| Compound | Symmetry | Case | Method | Remark | Result |
|---|---|---|---|---|---|
| wurtzite GaN with Mg on 16.7% of the cation sites and Sn on 16.7% of the cation sites | - | stress-free, one quasi-random Ga32Mg8Sn8N48 cell, single domain | r2SCAN+rVV10 | - | clamped-ion term e33^(0) -0.70 C/m²; e33 − e33^(0), with e33^(0) the clamped-ion term 1.80 C/m²; clamped-ion C33 406 GPa |
| the aqueous cleavage of the Sn-O bond of Sn(CH3)2(OH)-OSn(OH)2CH3 (a cluster model of a tin-oxo resist) by HF | - | 3 further explicit waters, etchant at 1 mol/L, a path on which the metal first binds the new group | ωB97M-V/SMD//B3LYP-D4 | this method missed its lab check; no saddle was found, so a constrained structure stands in for it; includes the metal's uptake of water; the metal may hold too few waters; forms with a further bridge, which can be much lower, were left out | electronic energy of the third transition state relative to the separated reactants (Sn-O forms and Sn-O breaks) -71.5 kJ/mol |
| amorphous InZnO_x (In/Zn = 1/3) | - | interstitial H (charge 0; as H on metal; nearest metals Zn at 1.7 Å, Zn at 1.8 Å, Zn at 2.5 Å, Zn at 2.8 Å and Zn at 2.8 Å) | hybrid DFT (HSE06) | not checked against measurements; a learned potential made the glass; the structure isn't a minimum in HSE06 | negative-U indicator E(q) − [E(q+1) + E(q−1)]/2, positive if this form is never stable, counting only the hydride at -1 2.17 eV |
| amorphous Ni50Zr50 with one Zr atom replaced by Sn | - | averaged over the different sites | RPBE on r2SCAN geometries | not checked against measurements; a learned potential made the glass; only 2 sites gave a value | E_f of the substitutional defect relative to bulk Sn and bulk Zr -0.44 eV |
| HfZrO4 | Pc | Mg on Hf's site next to Ti on Hf's site, polar orthorhombic phase, Hf and Zr in alternate (001) planes, charge -1, spin 1/2, about C1 symmetry, nucleus: Hf with 7 O at 2.02 to 2.28 Å, 2.28 Å from the atom with the most spin | DD-PBE0 on HSE06 geometries | this charge is never the stable one | Voronoi spin population of the atom -0.011 electrons |
| polar orthorhombic (Pca21) HfO2 with Ti on 12.5% of the cation sites | - | (001) film at +2% biaxial strain, one quasi-random Hf28Ti4O64 cell, uniform polarization reversal through the tetragonal structure | r2SCAN+rVV10 | not checked against measurements; the tetragonal structure is distorted | energy difference between the reversed and initial states at fixed dopant positions 5.3 meV per formula unit; P_s along c (ΔP/2) 40.5 μC/cm² |
| Al2Pt | Fm-3m | isolated 0.42 nm thick (110) slab, 2-layer slab at 300 K, current in the [001] direction | RPBE on rescaled r2SCAN geometries | not checked against measurements | ballistic conductance per width G/W at -0.2 eV relative to the Fermi level 4.86 G₀/nm; ballistic conductance per width G/W at -0.1 eV relative to the Fermi level 5.02 G₀/nm; ballistic conductance per width G/W at +0.1 eV relative to the Fermi level 5.64 G₀/nm; ballistic conductance per width G/W at +0.2 eV relative to the Fermi level 4.65 G₀/nm |
| wurtzite GaN alloyed with Zn and Ti at 8.33% and 8.33% of the cation sites, respectively | - | (0001) thin film, +2% epitaxial strain, one Ga40Zn4Ti4N48 SQS supercell, lowest unconstrained path found for ferroelectric switching of 48 f.u. | DFT-LDA | not checked against measurements | ferroelectric switching barrier 94.6 meV per formula unit |
| AlN | - | calcium–oxygen complex (Ca(Al)–O(N)), charge 0, atom: Ca with 4 N at 2.18 to 2.92 Å and 1 O at 2.21 Å, part of the defect | HSE06 ΔSCF on r2SCAN geometries | such values missed their lab check, which had only other elements | ΔE_B(Ca 2p) relative to Ca_Al (q = -1) 1.12 eV |
| RuSi | Pm-3m | dissolved Ca, rich limits set by the pure elements or spontaneous vacancies, ignoring other compounds | RPBE on r2SCAN geometries | the same calculation in r2SCAN missed its lab check; may not be converged with the cell's size; this route is in doubt | equilibrium activation energy for diffusion by the Ru vacancy mechanism, relative to its most stable site (Ru-rich limit) 6.16 eV; equilibrium activation energy Q for diffusion via Si vacancies in the Ru-rich limit, measured from its lowest-energy site 2.32 eV; equilibrium activation energy Q for diffusion via Ru vacancies in the Si-rich limit, measured from its lowest-energy site 4.74 eV; equilibrium activation energy for diffusion by the Si vacancy mechanism, relative to its most stable site (Si-rich limit) 2.79 eV |
| hydroxylated rutile SnO2(110) with 4.7 terminal OH and 4.7 bridging OH per nm² | - | reaction O-InCl2* + H2O → O-InCl(OH)* + HCl (co-reactant's ligand exchange; following O-H* + InCl3 → O-InCl2* + HCl; the grafted In is bonded to one O and one OH of the surface), surface cell area 1.29 nm² | HSE06-D3(BJ)//r2SCAN+rVV10 | r2SCAN+rVV10 missed its lab check on barriers; sensitive to the slab's thickness | E_a (relative to the adsorbed state) 1.14 eV; transition state energy with respect to the isolated reactants 0.23 eV; activation energy of the reverse reaction starting from the adsorbed products 0.03 eV |
| baddeleyite-type HfO2 | - | barium–fluorine complex (Ba(Hf)–F(i)), most favourable atomic arrangement for each defect charge | DFT (r2SCAN) | not checked against measurements | E(-1/-3) - E_VBM 1.40 eV; pressure coefficient of the (-1/-3) charge transition level with respect to the valence band edge 26 meV/GPa; linear pressure coefficient of E_CBM − ε(-1/-3) -21 meV/GPa |
| N2H4(a) → NH2NH(a) + H(a) on Rh(211) precovered with 1.7 hexafluoroacetylacetonato ligands/nm² | - | 1.78 nm² cell, hfac: hexafluoroacetylacetonate | r2SCAN+rVV10//rev-vdW-DF2 | not checked against measurements; the layer rearranges into a higher form than its reference, and a lower one may exist; the layer has a lower arrangement that the search missed; the search may have missed a lower arrangement of the layer; the slab's lower magnetic state isn't used | energy of reaction with all species adsorbed separately 0.08 eV |
| perovskite BaZrO3 with 2 Ga for Zr and 1 O vacancy in 8 formula units | - | lowest arrangement found, stress-free, space group Amm2, pseudocubic axes a ≤ b ≤ c | PBEsol on r2SCAN+rVV10 geometries | this method missed its lab check; its symmetry isn't settled | ion-clamped dielectric constant in the a direction 4.86; bb component of the electronic dielectric tensor 4.86; electronic (ion-clamped) permittivity along c 4.74 |
| In-Ga-Zn oxide (amorphous, 1:1:2 metal atomic ratio) | - | Zn atom (neighbours O at 1.94, 1.94 and 2.03 Å; H at 1.76 Å; nearest metal In at 3.08 Å; 1.76 Å from the defect) at an O vacancy holding two H (charge +2; as one H on metal and a hydroxyl; the missing O was bonded to 2 In and 2 Zn; nearest metals Zn at 1.9 Å, In at 2.2 Å, In at 2.5 Å, Zn at 2.6 Å and Ga at 3.3 Å) | LAK on r2SCAN geometries | such values missed their lab check; a learned potential made the glass | ⁶⁷Zn quadrupole coupling constant (C_Q) -21.6 MHz; electric field gradient asymmetry parameter 0.69 |
| WSe2 | - | Se primary knock-on atom (PKA), 2H stacking, CN = 3 (W), 150-atom cell, 0 K, cell parameters from r2SCAN+rVV10, launched in the [-1 0.04 0.96 0.42] direction, 4° off the nearest bond, miss distance 0.2 Å from the W atom 2.5 Å in front, one MD trajectory, 35.7 eV PKA | r2SCAN molecular dynamics | - | PKA kinetic energy at t = 6.09 fs 31.67 eV; PKA kinetic energy at t = 8.71 fs 25.08 eV; PKA kinetic energy at t = 13.78 fs 5.01 eV; PKA kinetic energy at t = 20.2 fs 2.83 eV; PKA kinetic energy at t = 27.22 fs 7.34 eV; PKA kinetic energy at t = 42.18 fs 7.48 eV |